Simulation summary

* ligand-exchange pathway from Rh(CH3)Cl2 + Al(CH3)3 to Rh(CH3)2Cl + Al(CH3)2Cl in the gas phase: ωB97X-D3(BJ) Rh–Cl bond distance (reacting bond, first reactant) 2.21 Å, first-reactant Mayer bond order for the Rh–Cl bond that undergoes reaction 1.04, Rh Hirshfeld charge (first reactant) 0.47 e, R_Al–C (reacting bond in reactant 2) 1.96 Å, MBO(Al–C) for the reacting bond in the second reactant 1.05, Hirshfeld charge at the Al center of the second reactant 0.59 e
* gaseous [RhCl(CO)2]2: PBE0-D3(BJ) coordination bond length Rh-Cl, central atom to ligand 2.375 Å, coordination bond length Rh-C, central atom to ligand 1.838 Å, spacing between the two central atoms 3.107 Å